Relaxed structures from a DFT study of Ga on P's site at the P core of the 30° Shockley partial in BP (F-43m)

They can include metastable forms and reference structures, such as a clean host or a free molecule. Learned potentials proposed many of the starting structures, and made any amorphous part.

The defect in the dipole's cell (B288GaP287), relaxed in r2SCAN:
576
Lattice="17.1489 -15.7539 0.7958 16.2748 15.7539 -0.6512 0 0 12.8304" pbc="T T T"
P 10.004 7.535 -0.247
B 11.876 8.186 -0.156
B 22.996 8.195 -0.196
P 13.768 4.908 -0.103
P 19.335 4.912 -0.084
B 15.623 5.561 -0.083
B 21.173 5.574 -0.126
P 15.607 7.526 -0.095
P 21.156 7.53 -0.135
B 17.461 8.178 -0.091
P 17.468 10.143 -0.069
P 11.892 10.164 -0.136
B 13.767 10.806 -0.077
B 19.318 10.796 -0.087
P 17.543 2.289 -0.015
B 13.815 2.942 -0.049
B 19.378 2.95 -0.04
P 13.814 12.774 -0.012
P 19.35 12.762 -0.035
B 15.686 13.43 0.012
P 10.303 -0.358 0.122
P 15.792 -0.333 0.084
B 12.12 0.31 0.074
B 17.623 0.324 0.065
B 10.366 -2.336 0.235
B 21.471 -2.281 0.213
P 23.42 -5.55 0.361
B 8.585 -5.024 0.382
B 25.289 -4.866 0.45
P 8.569 -3.094 0.367
P 25.293 -2.862 0.408
P 6.722 -5.617 0.468
B 4.913 -2.328 0.573
B 27.209 -2.255 0.729
P 4.94 -0.326 0.723
B 3.148 0.329 0.806
P 32.96 -0.336 0.929
B 31.145 0.335 0.973
P 3.359 2.306 0.964
B 5.259 2.959 1.039
P 27.365 -0.285 1.091
P 5.303 4.924 1.107
B 27.6 3.022 1.23
P 27.621 4.964 1.259
B 7.188 5.547 1.255
B 9.069 8.209 1.323
P 9.138 2.23 1.429
P 25.768 2.395 1.412
P 10.96 4.896 1.423
B 23.935 5.61 1.374
P 23.925 7.552 1.38
B 10.996 2.924 1.489
B 22.142 2.968 1.504
P 16.559 4.907 1.531
P 22.106 4.928 1.465
B 12.822 5.559 1.481
B 18.405 5.562 1.52
P 12.812 7.531 1.464
P 18.386 7.523 1.509
B 14.675 8.181 1.504
B 20.231 8.177 1.481
P 14.688 10.149 1.528
P 20.232 10.133 1.498
B 16.549 10.801 1.545
B 20.407 0.333 1.642
P 14.761 2.286 1.579
P 20.317 2.298 1.564
B 16.605 2.943 1.577
P 16.59 12.767 1.604
B 18.445 13.427 1.597
B 16.822 -12.773 1.749
P 7.634 -0.534 1.664
P 13.024 -0.343 1.707
P 18.576 -0.329 1.672
P 24.076 -0.276 1.667
B 9.361 0.286 1.723
B 14.856 0.322 1.678
P 14.967 -13.434 1.757
P 16.869 -10.808 1.808
B 18.729 -10.155 1.826
P 18.746 -8.187 1.849
B 15.037 -7.531 1.844
P 15.022 -5.57 1.832
B 16.867 -4.914 1.822
P 11.283 -2.975 1.842
P 16.824 -2.951 1.775
B 13.112 -2.306 1.785
B 18.667 -2.294 1.773
B 13.187 -10.141 1.855
P 13.192 -8.186 1.872
B 20.609 -7.536 1.89
P 20.602 -5.564 1.872
B 11.322 -4.936 1.884
B 22.463 -4.903 1.931
P 22.431 -2.929 1.864
B 24.283 -2.234 1.923
P 24.353 -8.214 2.029
B 9.501 -7.565 1.968
P 9.493 -5.621 1.975
B 7.647 -2.43 1.986
B 25.762 0.535 1.988
P 26.232 -5.552 2.096
B 5.797 -4.973 2.096
P 5.811 -3.025 2.13
B 28.115 -4.923 2.252
P 28.153 -2.95 2.321
B 5.993 0.299 2.318
B 30.053 -2.314 2.395
P 2.248 -0.34 2.385
B 0.434 0.331 2.429
P 30.24 -0.335 2.561
B 28.462 0.336 2.639
P 6.204 2.26 2.637
P 28.513 2.331 2.779
B 8.125 2.866 2.938
P 8.13 4.866 2.904
B 26.701 5.614 2.883
B 24.84 3.115 2.979
P 24.841 5.016 2.973
B 10.003 5.546 2.991
P 10.004 7.536 2.961
B 23.001 8.184 3.011
P 11.96 2.272 3.138
P 23.057 2.334 3.113
P 13.767 4.905 3.105
P 19.339 4.91 3.123
B 15.621 5.56 3.125
B 21.178 5.571 3.081
P 15.607 7.525 3.112
P 21.159 7.527 3.072
B 11.875 8.188 3.053
B 17.461 8.178 3.116
P 17.469 10.143 3.138
P 11.89 10.166 3.074
B 13.764 10.807 3.134
B 19.321 10.796 3.12
B 23.092 0.354 3.218
P 17.55 2.289 3.191
B 13.811 2.939 3.16
B 19.385 2.948 3.167
P 13.807 12.775 3.201
P 19.356 12.761 3.172
B 15.678 13.431 3.225
P 17.723 -13.438 3.344
P 15.809 -0.332 3.287
P 21.305 -0.317 3.28
B 12.073 0.309 3.304
B 17.641 0.325 3.268
B 14.073 -12.763 3.387
B 19.596 -12.776 3.368
P 14.103 -10.802 3.439
P 19.65 -10.81 3.432
B 15.952 -10.149 3.422
P 15.963 -8.186 3.443
B 17.816 -7.533 3.448
P 17.803 -5.568 3.435
B 14.092 -4.92 3.435
P 14.051 -2.959 3.39
P 19.614 -2.949 3.401
B 15.886 -2.297 3.366
B 21.459 -2.28 3.423
P 10.238 -0.369 3.364
B 21.523 -10.163 3.493
P 10.429 -8.202 3.548
P 21.545 -8.189 3.511
B 12.268 -7.536 3.487
P 12.255 -5.582 3.476
B 19.656 -4.914 3.456
B 10.35 -2.329 3.452
B 23.417 -7.54 3.6
P 23.421 -5.551 3.568
B 8.561 -4.968 3.597
P 8.54 -3.013 3.591
P 25.305 -2.875 3.609
P 6.719 -5.62 3.677
B 25.294 -4.872 3.654
B 4.933 -2.343 3.781
B 27.233 -2.267 3.919
P 5.051 -0.362 3.908
B 25.797 0.531 3.875
B 3.226 0.324 3.983
P 27.475 -0.299 4.19
P 32.933 -0.336 4.162
B 31.114 0.334 4.209
P 3.371 2.305 4.164
B 5.267 2.946 4.235
P 5.307 4.919 4.309
B 27.615 3.026 4.408
P 25.792 2.389 4.478
P 27.626 4.965 4.457
B 7.189 5.549 4.461
B 9.068 8.211 4.532
P 9.115 2.228 4.642
P 10.955 4.893 4.631
B 23.934 5.61 4.607
P 23.925 7.551 4.604
B 10.988 2.917 4.696
B 22.138 2.969 4.723
P 16.56 4.907 4.736
P 22.104 4.928 4.681
B 12.82 5.556 4.688
B 18.405 5.561 4.726
P 12.811 7.528 4.671
P 18.386 7.521 4.715
B 14.675 8.179 4.711
B 20.23 8.174 4.687
P 14.689 10.147 4.734
P 20.228 10.128 4.707
P 24.18 -0.27 4.764
P 14.767 2.287 4.783
P 20.314 2.297 4.78
B 16.608 2.944 4.782
B 16.551 10.8 4.751
P 16.592 12.766 4.809
B 18.449 13.426 4.8
P 13.049 -0.342 4.896
P 18.569 -0.329 4.895
B 14.871 0.323 4.874
B 20.391 0.332 4.871
P 14.96 -13.434 4.973
B 16.817 -12.771 4.963
P 16.866 -10.807 5.018
B 18.727 -10.152 5.036
P 15.023 -5.571 5.04
B 16.867 -4.915 5.03
P 11.293 -2.98 5.042
P 16.824 -2.952 4.983
B 13.119 -2.307 4.988
B 18.665 -2.294 4.983
B 9.276 0.277 4.976
B 13.19 -10.139 5.059
P 13.194 -8.185 5.078
P 18.746 -8.185 5.058
B 15.038 -7.531 5.051
B 20.61 -7.532 5.099
P 20.605 -5.56 5.08
B 11.325 -4.941 5.086
B 22.469 -4.897 5.136
P 22.442 -2.921 5.067
B 24.306 -2.226 5.113
P 24.353 -8.213 5.237
B 9.502 -7.569 5.167
P 9.496 -5.63 5.163
P 26.229 -5.55 5.307
B 5.794 -4.983 5.307
B 7.624 -2.432 5.261
P 5.796 -3.04 5.354
B 28.109 -4.918 5.464
P 28.143 -2.941 5.538
B 30.037 -2.309 5.609
P 2.282 -0.341 5.569
B 0.466 0.332 5.617
B 5.905 0.312 5.565
P 7.612 -0.538 5.662
P 30.151 -0.325 5.797
B 28.308 0.359 5.877
P 6.186 2.271 5.856
P 28.467 2.336 5.992
P 8.127 4.872 6.114
B 26.708 5.601 6.088
B 8.121 2.875 6.152
B 24.902 2.962 6.178
P 24.873 4.934 6.175
B 10.003 5.547 6.199
P 10.004 7.536 6.168
B 22.996 8.191 6.219
P 11.971 2.276 6.34
P 23.082 2.314 6.314
P 13.77 4.908 6.311
P 19.336 4.911 6.331
B 15.624 5.561 6.332
B 21.173 5.573 6.289
P 15.607 7.526 6.32
P 21.156 7.528 6.28
B 11.876 8.187 6.259
B 17.461 8.177 6.324
P 17.467 10.141 6.346
P 11.892 10.163 6.279
B 13.766 10.806 6.338
B 19.317 10.793 6.329
B 23.226 0.358 6.399
P 17.546 2.289 6.399
B 13.818 2.943 6.364
B 19.379 2.95 6.375
P 13.813 12.773 6.403
P 19.341 12.756 6.383
B 15.684 13.43 6.427
P 17.732 -13.437 6.548
P 10.335 -0.367 6.55
P 15.802 -0.333 6.495
P 21.377 -0.318 6.468
B 12.132 0.312 6.483
B 17.628 0.324 6.478
B 14.049 -12.769 6.597
B 19.604 -12.777 6.571
P 14.095 -10.805 6.648
P 19.653 -10.811 6.637
B 15.947 -10.151 6.631
P 17.805 -5.567 6.643
B 14.091 -4.921 6.642
P 14.051 -2.96 6.597
P 19.619 -2.945 6.607
B 15.885 -2.298 6.574
B 21.471 -2.281 6.628
B 21.527 -10.168 6.698
P 15.962 -8.186 6.652
P 21.546 -8.191 6.718
B 12.267 -7.541 6.694
B 17.815 -7.532 6.656
P 12.253 -5.585 6.683
B 19.659 -4.911 6.664
B 10.37 -2.345 6.652
P 10.427 -8.207 6.753
B 23.417 -7.539 6.808
P 23.419 -5.549 6.777
B 8.582 -5.029 6.791
P 8.58 -3.115 6.787
P 25.292 -2.862 6.823
P 6.72 -5.625 6.884
B 25.289 -4.866 6.865
B 4.905 -2.345 6.991
B 27.208 -2.254 7.144
P 4.956 -0.351 7.135
B 3.168 0.333 7.209
P 32.954 -0.336 7.343
B 31.141 0.335 7.388
P 3.361 2.31 7.379
P 27.363 -0.285 7.506
B 5.264 2.95 7.454
P 5.305 4.921 7.521
B 27.6 3.021 7.646
P 27.621 4.963 7.674
B 7.188 5.55 7.672
B 9.069 8.211 7.738
P 9.145 2.239 7.842
P 25.768 2.395 7.828
P 10.962 4.9 7.837
B 23.936 5.608 7.789
P 23.926 7.549 7.794
B 11.004 2.929 7.9
B 22.142 2.967 7.92
P 16.56 4.907 7.945
P 22.106 4.927 7.88
B 12.824 5.561 7.896
B 18.406 5.562 7.935
P 12.813 7.532 7.879
P 18.387 7.523 7.924
B 14.676 8.181 7.919
B 20.232 8.176 7.895
P 14.688 10.149 7.943
P 20.232 10.132 7.914
P 7.678 -0.543 8.032
P 14.766 2.287 7.992
P 20.318 2.297 7.979
B 16.608 2.944 7.991
B 16.548 10.801 7.96
P 16.588 12.767 8.02
B 18.443 13.426 8.011
P 13.047 -0.343 8.111
P 18.578 -0.329 8.087
P 24.075 -0.275 8.083
B 9.395 0.291 8.123
B 14.87 0.323 8.086
B 20.408 0.333 8.057
P 14.964 -13.434 8.172
B 16.819 -12.771 8.164
P 16.867 -10.807 8.224
B 18.728 -10.154 8.242
P 15.023 -5.571 8.247
B 16.868 -4.914 8.237
P 16.826 -2.951 8.19
B 13.121 -2.309 8.196
B 18.668 -2.294 8.188
B 13.187 -10.141 8.27
P 13.193 -8.187 8.287
P 18.746 -8.186 8.265
B 15.038 -7.531 8.259
B 20.608 -7.535 8.306
P 20.602 -5.563 8.288
B 11.327 -4.943 8.295
B 22.463 -4.902 8.346
P 11.296 -2.982 8.256
P 22.431 -2.929 8.279
B 24.283 -2.233 8.338
P 24.353 -8.212 8.445
B 9.504 -7.574 8.377
P 9.5 -5.635 8.379
B 7.654 -2.442 8.382
B 25.761 0.535 8.404
P 26.232 -5.551 8.512
B 5.8 -4.976 8.511
P 5.811 -3.029 8.548
B 28.115 -4.923 8.667
P 28.153 -2.95 8.737
B 6.023 0.294 8.714
B 30.053 -2.314 8.81
P 2.25 -0.341 8.788
B 0.435 0.332 8.833
P 30.238 -0.335 8.976
B 28.46 0.337 9.054
P 6.215 2.259 9.053
P 28.513 2.331 9.195
P 8.134 4.868 9.319
B 26.701 5.614 9.299
B 8.136 2.866 9.357
B 24.84 3.115 9.395
P 24.841 5.016 9.388
B 10.006 5.548 9.406
P 10.005 7.538 9.376
B 23.003 8.183 9.425
P 23.057 2.335 9.529
P 13.768 4.907 9.519
P 19.339 4.911 9.538
B 15.623 5.561 9.54
B 21.179 5.571 9.496
P 15.607 7.526 9.527
P 21.159 7.528 9.487
B 11.876 8.189 9.468
B 17.461 8.179 9.531
P 11.89 10.167 9.489
B 13.764 10.807 9.549
B 19.322 10.798 9.534
B 23.091 0.354 9.634
P 11.964 2.274 9.55
P 17.55 2.29 9.607
B 13.816 2.941 9.573
B 19.385 2.948 9.582
P 17.47 10.144 9.553
P 13.808 12.775 9.616
P 19.358 12.764 9.588
B 15.678 13.43 9.64
P 15.81 -0.332 9.702
P 21.304 -0.316 9.697
B 12.104 0.308 9.691
B 17.642 0.325 9.683
P 17.722 -13.438 9.756
B 14.072 -12.763 9.802
B 19.594 -12.776 9.783
P 19.649 -10.81 9.846
B 15.951 -10.149 9.838
P 14.053 -2.959 9.806
P 19.614 -2.948 9.817
B 15.888 -2.297 9.782
B 21.459 -2.28 9.839
P 10.279 -0.367 9.763
P 14.103 -10.801 9.855
B 21.524 -10.166 9.907
P 15.963 -8.185 9.859
P 21.545 -8.19 9.926
B 12.269 -7.538 9.902
B 17.815 -7.532 9.864
P 12.256 -5.583 9.892
P 17.803 -5.567 9.851
B 14.094 -4.92 9.85
B 19.656 -4.914 9.872
B 10.366 -2.334 9.858
P 10.429 -8.201 9.962
B 23.417 -7.539 10.016
P 23.421 -5.551 9.984
B 8.572 -4.985 9.987
P 8.556 -3.027 9.99
P 25.305 -2.874 10.024
P 6.723 -5.619 10.09
B 25.294 -4.872 10.07
B 4.935 -2.336 10.197
B 27.232 -2.267 10.334
P 5.056 -0.349 10.329
B 25.797 0.531 10.292
B 3.22 0.324 10.374
P 27.475 -0.299 10.606
P 32.936 -0.336 10.572
B 31.116 0.334 10.621
P 3.371 2.302 10.573
B 5.268 2.944 10.648
P 5.309 4.918 10.721
B 27.615 3.027 10.824
P 25.792 2.39 10.894
P 27.626 4.967 10.874
B 7.19 5.546 10.877
B 9.068 8.21 10.947
P 10.958 4.898 11.045
B 23.935 5.611 11.023
P 23.925 7.554 11.019
P 9.124 2.222 11.052
B 10.995 2.925 11.109
B 22.138 2.969 11.138
P 22.104 4.93 11.097
B 12.823 5.558 11.104
B 18.406 5.561 11.141
P 12.812 7.53 11.086
P 18.385 7.523 11.131
B 14.676 8.18 11.127
B 20.231 8.174 11.102
P 14.69 10.148 11.15
P 20.228 10.132 11.122
P 24.18 -0.27 11.179
P 14.764 2.287 11.199
P 20.313 2.298 11.196
B 16.608 2.943 11.198
P 16.559 4.907 11.152
B 16.551 10.8 11.166
P 16.594 12.767 11.224
B 18.451 13.427 11.214
P 13.041 -0.342 11.313
P 18.566 -0.329 11.312
B 9.396 0.296 11.324
B 14.868 0.322 11.289
B 20.39 0.332 11.288
P 14.96 -13.434 11.387
B 16.817 -12.772 11.377
P 16.866 -10.807 11.433
B 16.867 -4.914 11.446
P 16.823 -2.951 11.4
B 13.119 -2.307 11.402
B 18.665 -2.294 11.399
B 18.727 -10.153 11.451
B 13.19 -10.139 11.475
P 13.193 -8.184 11.495
P 18.746 -8.185 11.473
B 15.038 -7.53 11.467
B 20.61 -7.533 11.514
P 15.022 -5.57 11.456
P 20.605 -5.56 11.495
B 11.326 -4.939 11.501
P 11.292 -2.978 11.461
P 22.442 -2.92 11.483
B 24.306 -2.226 11.529
B 9.502 -7.565 11.581
P 9.495 -5.622 11.578
B 22.469 -4.897 11.552
B 7.657 -2.551 11.627
P 24.354 -8.214 11.652
P 26.229 -5.55 11.722
B 5.795 -4.982 11.72
P 5.812 -3.023 11.763
B 28.109 -4.918 11.88
P 28.143 -2.94 11.953
B 30.038 -2.309 12.025
Ga 7.589 -0.494 12.022
P 2.286 -0.339 11.98
B 0.468 0.331 12.027
B 5.776 0.378 11.988
P 30.155 -0.325 12.212
B 28.311 0.359 12.292
P 6.171 2.269 12.275
P 28.468 2.337 12.407
P 8.128 4.862 12.526
B 26.707 5.605 12.505
B 8.119 2.859 12.565
B 24.902 2.963 12.593
P 24.873 4.936 12.591
B 10.003 5.545 12.614
P 23.082 2.315 12.73
B 23.226 0.358 12.815
P 11.965 2.274 12.758
P 21.377 -0.318 12.884
P 17.734 -13.439 12.961
B 14.051 -12.769 13.013
B 19.605 -12.781 12.984
B 15.948 -10.152 13.046
P 14.045 -2.957 13.016
P 19.619 -2.945 13.023
B 15.881 -2.297 12.991
P 14.095 -10.805 13.064
P 19.654 -10.813 13.051
B 21.527 -10.17 13.112
P 15.961 -8.186 13.067
P 21.546 -8.192 13.132
B 12.266 -7.538 13.11
B 17.815 -7.532 13.072
P 12.249 -5.581 13.101
P 17.804 -5.567 13.058
B 14.089 -4.92 13.059
B 19.659 -4.912 13.079
P 10.424 -8.2 13.171
B 23.417 -7.541 13.223
